DFT results

negatively charged NV center in cubic SiC with Sn, Ge and Ge at the cap sites and strain components of +0.8%, −0.4% and +0.2% | PBE spin-spin tensor | ZFS parameter D 1537 MHz | transverse ZFS E 137 MHz
NV in diamond (charge state −1, cap: Ge, strain: (−1.48, +0.27, +0.37)%) | Our DFT code (PBE, 216 sites) | ZFS parameter D 2231 MHz
NV⁻ in 3C-SiC with side C+C and back Sn at (+2, +0.6, 0)% strain | VASP (HSE06) | ZFS parameter D 365.3 MHz | transverse ZFS E 1240 MHz | isotropic hyperfine coupling of ¹³C at C1 65.0 MHz